Computed values

Compound; Symmetry; Case; Functional; Remark; Result
Co2WSi3; P-4m2, #115; biaxial ε_∥ = -0.8%, (001) plane; PBEsol+DMFT; -; "largest paramagnetic-state d-shell local moment at long times 0.000 Bohr magnetons; maximum equal-time d-shell moment 1.344 Bohr magnetons"
VNi3Se4; P-42m, #111; (001)-plane biaxial strain: +2%, cell clamped out of plane; WC; -; D(E) averaged from about 0.2 eV below to about 0.2 eV above E_F 1.036 states/eV per atom
Cd6SnSSe6; R3m, #160; -; r2SCAN-L; doubtful: it includes the strain energy of another functional's geometry; enthalpy of formation -0.59 eV/atom
TaWSi3C5; P3m1; -; PBEsol; -; D(E) averaged from about 0.2 eV below to about 0.2 eV above E_F 0.239 states/eV per atom